First-principles data

r2SCAN gives Th$_{2}$NbB$_{6}$C$_{3}$ (space group P6/mmm) a unscreened plasma energy of free electrons of 3.16 eV, a least unscreened plasma energy over polarisations of 2.90 eV, a lowest plasmon of 17.40 eV, a sunlight absorbed by an opaque piece of 48 %, a daylight through a 10 nm film of 33 % and a width of hyperbolic range of 0.00 eV.

r2SCAN predicts that TaMn$_{4}$Al (space group F$\bar{4}$3m) has a unscreened plasma energy of free electrons of 2.61 eV, a lowest plasmon of 19.68 eV, a plasmonic quality −ε1/ε2 at 633 nm of 0.10, a sunlight absorbed by an opaque piece of 38 %, a daylight through a 10 nm film of 16 % and a mean interband ε2 from 800 to 2500 nm of 50.